{"compound": "K2AuCuS2", "space_group": "C2/m", "system": "on the lattice of K2AuCuSe2", "method": "r²SCAN", "computed smallest direct gap [eV]": 1.692}
{"compound": "NaAuS2", "space_group": "C2/m", "method": "HSE06", "computed smallest direct gap [eV]": 2.118}